First-principles data

TiWGe<sub>2</sub> (space group P-6m2) was studied in PBEsol, where its Debye temperature (elastic) equals 379.9 K.

Within PBEsol, magnesium metaphosphate (space group P-31m) is found to have a Debye temperature (elastic) of 869.1 K.

Within PBEsol, Zn<sub>4</sub>Mg<sub>3</sub>S<sub>7</sub> (space group R3m) is found to have a Debye temperature (elastic) of 339.7 K.

MgBaPO<sub>4</sub>F (space group C2/c) was studied in HSE06, where its Debye temperature (elastic) equals 390.4 K.

Within HSE06, La<sub>2</sub>AsTe (space group R-3m) is found to have a Debye temperature (elastic) of 249.7 K.

Within PBEsol, Zn5S4Te (space group I-4m2) is found to have a Debye temperature (elastic) of 314.7 K.

Within PBEsol, CdInAlTe4 (space group I-4) is found to have a Debye temperature (elastic) of 168.6 K.

ordered Zr<sub>0.5</sub>Ti<sub>0.5</sub>NbN<sub>2</sub> (space group Pmmm) was studied in PBEsol, where its Debye temperature (elastic) equals 703.9 K.

B<sub>5</sub>N<sub>2</sub>P<sub>2</sub>As (space group Cm) was studied in SevenNet-l3i5 (machine-learned potential) (remark: doubtful: it relaxed to a cell whose proportions differ from the given one's by over 8%), where its Debye temperature (elastic) equals 908.7 K.

Mo<sub>4</sub>N<sub>3</sub> (space group Cmmm) was studied in PBEsol, where its Debye temperature (elastic) equals 621.9 K.

TiNiPd2 (space group P4/mmm) was studied in HSE06, where its Debye temperature (elastic) equals 441.2 K.

YTeH (space group P-6m2) was studied in PBEsol, where its Debye temperature (elastic) equals 375.1 K.

Zn<sub>2</sub>BeSeTe<sub>2</sub> (space group P6<sub>3</sub>mc) was studied in PBEsol, where its Debye temperature (elastic) equals 264.8 K.

Within vdW-DF3-opt1, AlAuSiSe<sub>4</sub> (space group I-4) is found to have a Debye temperature (elastic) of 228.1 K.

TiGe<sub>3</sub>C<sub>4</sub> (space group P3m1) was studied in GFN1-xTB (tight binding), where its Debye temperature (elastic) equals 562.4 K.

L12 Ni<sub>3</sub>V (space group Pm-3m) was studied in PBEsol, where its Debye temperature (elastic) equals 514.7 K.

AuKRbAs (space group P2<sub>1</sub>/m) was studied in optB88-vdW, where its Debye temperature (elastic) equals 145.0 K.

SnTiS<sub>4</sub> (space group I-4) was studied in PBEsol, where its Debye temperature (elastic) equals 195.6 K.

ordered Ta<sub>1.5</sub>Nb<sub>0.5</sub>Co (space group Fmm2) was studied in PBEsol, where its Debye temperature (elastic) equals 327.8 K.

Within HSE06, CuNb<sub>2</sub>C (space group R-3m) is found to have a Debye temperature (elastic) of 479.2 K.

Within PBEsol, Rh<sub>5</sub>Ta<sub>3</sub> (space group Cmmm) is found to have a Debye temperature (elastic) of 357.0 K.

Within PBEsol, AlB<sub>2</sub>P<sub>2</sub>As (space group Imm2) is found to have a Debye temperature (elastic) of 641.5 K.

Within PBEsol, ZnBeSi<sub>2</sub>Sb<sub>4</sub> (space group I-4) is found to have a Debye temperature (elastic) of 302.2 K.

CuScMg<sub>2</sub> (space group F-43m) was studied in PBEsol, where its Debye temperature (elastic) equals 384.1 K.